| Crystal | Symmetry | Functional | Elastic Debye temperature [K] |
|---|---|---|---|
| Ag$_{2}$HgBr$_{4}$ | I-42m | DFT-PBEsol | 85.75 |
| MoIr$_{6}$Ga | P4/mmm | hybrid DFT (HSE06) | 434.8 |
| In4GaP4Sb | Imm2 | PET-OMat-S+D3(BJ) (machine-learned potential) | 268.4 |
| PbCd3Se4 | Cm | DFT (r2SCAN) | 133.1 |
| SrBiAsS$_{6}$ | P312 | PET-OMAD-S (machine-learned potential) | 214.0 |
| chalcopyrite MgSnSb$_{2}$ | - | DFT-PBEsol | 188.8 |
| Cd2Pb2PAs3 | C2 | SevenNet-0 (machine-learned potential) | 143.4 |
| Pd$_{5}$PtAl$_{2}$ | I4/mmm | EAM (force field) | 292.6 |
| La$_{2}$PtGa | P2$_{1}$/m | DFT-PBEsol | 129.0 |
| YSc$_{3}$Al$_{2}$N$_{6}$ | Cm | DFT-PBEsol | 805.3 |
| Y$_{8}$CoAu$_{2}$ | C2/m | PET-OMat-S (machine-learned potential) | 193.3 |
| Cd$_{4}$Se$_{3}$S | Amm2 | Stillinger-Weber (force field) | 238.6 |